DFT results

r²SCAN molecular dynamics run on BN in F-43m, recoiling N atom, bonded to 4 B, 184-atom cell at 0 K, kicked along [0.32 -0.48 1], 26° from pointing at a bonded neighbour, on a line that passes 0.6 Å from the N atom 4.4 Å ahead, one trajectory after a recoil of 56.3 eV finished: t(E_pot,max) = 33.1 fs, distance between the recoiling atom and its original site at the time of maximum PE = 3.37 Å, minimum B–B distance reached in the cell = 1.44 Å, shortest B-N interatomic distance in the supercell during the trajectory = 0.95 Å, minimum N–N distance reached in the cell = 1.15 Å
r²SCAN molecular dynamics run on GaN in P63mc, recoiling Ga atom, wurtzite structure, bonded to 4 N, 192-atom cell at 0 K, kicked along [-0.73 1 -0.27 -0.28], 43° from pointing at a bonded neighbour, on a line that passes 1.0 Å from the N atom 3.6 Å ahead, one trajectory after a recoil of 61.6 eV finished: t(E_pot,max) = 128.7 fs, distance between the recoiling atom and its original site at the time of maximum PE = 4.23 Å, minimum Ga–Ga distance reached in the cell = 1.65 Å, shortest Ga-N interatomic distance in the supercell during the trajectory = 1.35 Å, minimum N–N distance reached in the cell = 1.23 Å